crystal, space group, case, theory, γ_surf [J/m^2]
(1 1 0) TaV4 surface, C2/m, 12.2 Å film, PBE, 2.45